crystal  system  theory  remark  result
a-InGaZnO (In:Ga:Zn = 3:1:1)  O atom (bonded to 3 In and 1 Zn at 1.89 to 2.25 Å), defect-free, quenched sample 5  HSE06 on r2SCAN geometries  such values missed their lab check; a learned potential made the glass  C_Q(¹⁷O) 1.69 MHz
amorphous In-Zn oxide (In:Zn = 2:1)  O atom (bonded to 4 In at 2.13 to 2.26 Å), defect-free, quenched sample 3  HSE06 on r2SCAN geometries  such values missed their lab check; a learned potential made the glass  C_Q(¹⁷O) -3.12 MHz
amorphous ternary oxide containing indium and gallium in a mole ratio of 1 to 5  O atom (bonded to 1 In and 2 Ga; 2.37 Å from the defect) at interstitial H (charge +1; as a hydroxyl; nearest metals Ga at 2.5 Å, In at 2.6 Å, Ga at 2.6 Å, Ga at 2.7 Å and In at 2.8 Å)  r²SCAN  such values missed their lab check; a learned potential made the glass  C_Q(¹⁷O) 4.79 MHz; quadrupolar asymmetry parameter ηQ 0.61
amorphous In-Ga-Zn oxide (In:Ga:Zn = 3:2:1)  O atom (bonded to 3 In and 1 Ga at 1.90 to 2.32 Å), defect-free, quenched sample 4  HSE06 on r2SCAN geometries  such values missed their lab check; a learned potential made the glass  C_Q(¹⁷O) 4.67 MHz
amorphous ternary oxide containing gallium and zinc in a mole ratio of 1 to 5  O atom (bonded to 1 Ga and 3 Zn; 2.81 Å from the defect) at an O vacancy holding one H (charge -1; as H on metal; the missing O was bonded to 1 Ga and 3 Zn; nearest metals Ga at 1.7 Å, Zn at 1.8 Å, Zn at 2.3 Å, Zn at 2.6 Å and Zn at 3.1 Å)  r²SCAN  such values missed their lab check; a learned potential made the glass; it may ionize in a larger cell; metals trap two of the electrons, and in HSE06 such forms are almost never as stable as charge +1  C_Q(¹⁷O) 2.54 MHz; quadrupolar asymmetry parameter ηQ 0.88
a-InGaZnO (In:Ga:Zn = 2:3:1)  O atom (bonded to 1 In, 2 Ga and 1 Zn; to 1 In, 1 Ga and 1 Zn without the defect; 3.75 Å from the defect) at interstitial H (charge -1; as a hydroxyl; nearest metals Ga at 2.6 Å, Ga at 2.6 Å, Ga at 2.8 Å, Ga at 3.4 Å and Zn at 3.4 Å)  HSE06 on r2SCAN geometries  such values missed their lab check; a learned potential made the glass; it may ionize in a larger cell; metals trap two of the electrons, and in HSE06 such forms are almost never as stable as charge +1; the sign means little, as η is near 1  C_Q(¹⁷O) -3.14 MHz
amorphous ternary oxide containing indium and zinc in a mole ratio of 1 to 2  O atom (bonded to 2 In and 2 Zn; 3.63 Å from the defect) at an O vacancy (charge +2; the missing O was bonded to 1 In and 3 Zn; nearest metals Zn at 1.9 Å, Zn at 2.3 Å, In at 2.3 Å, Zn at 2.6 Å and Zn at 2.9 Å)  HSE06 on r2SCAN geometries  such values missed their lab check; a learned potential made the glass; the sign means little, as η is near 1  C_Q(¹⁷O) 0.70 MHz
amorphous ternary oxide containing indium and gallium in a mole ratio of 3 to 1  O atom (bonded to 3 In and 1 Ga; 2.94 Å from the defect) at an O vacancy holding one H (charge +1; as H on metal; the missing O was bonded to 4 In; nearest metals In at 2.0 Å, In at 2.2 Å, In at 2.4 Å, In at 2.6 Å and In at 3.3 Å)  r²SCAN  such values missed their lab check; a learned potential made the glass  C_Q(¹⁷O) -0.74 MHz; quadrupolar asymmetry parameter ηQ 0.71
amorphous ternary oxide containing indium and gallium in a mole ratio of 1 to 2  O atom (bonded to 2 In and 1 Ga; 2.97 Å from the defect) at interstitial H (charge -1; as H on metal; nearest metals Ga at 1.7 Å, In at 2.1 Å, Ga at 2.5 Å, Ga at 3.1 Å and Ga at 3.4 Å)  HSE06 on r2SCAN geometries  such values missed their lab check; a learned potential made the glass; usually not the lowest form at this charge  C_Q(¹⁷O) 5.89 MHz
amorphous ternary oxide containing gallium and zinc in a mole ratio of 2 to 1  O atom (bonded to 1 Ga and 2 Zn; 2.46 Å from the defect) at an O vacancy holding two H (charge +2; as one H on metal and a hydroxyl; the missing O was bonded to 2 Ga and 1 Zn; nearest metals Ga at 1.8 Å, Ga at 1.9 Å, Zn at 3.2 Å, Ga at 3.4 Å and Ga at 3.5 Å)  LAK on r2SCAN geometries  such values missed their lab check; a learned potential made the glass  C_Q(¹⁷O) 4.42 MHz
amorphous ternary oxide containing indium and gallium in a mole ratio of 2 to 1  O atom (bonded to 2 In and 1 Ga; 3.21 Å from the defect) at an O vacancy (charge +2; the missing O was bonded to 1 In and 2 Ga; nearest metals Ga at 2.1 Å, In at 2.2 Å, Ga at 2.6 Å, Ga at 2.8 Å and In at 3.6 Å)  r²SCAN  such values missed their lab check; a learned potential made the glass; includes a lasting rearrangement of the glass; the sign means little, as η is near 1  C_Q(¹⁷O) -5.02 MHz; quadrupolar asymmetry parameter ηQ 0.93
amorphous Ga-Zn oxide (Ga:Zn = 1:1)  O atom (bonded to 2 Ga and 1 Zn at 1.84 to 2.02 Å), defect-free, quenched sample 5  HSE06 on r2SCAN geometries  such values missed their lab check; a learned potential made the glass  C_Q(¹⁷O) 5.60 MHz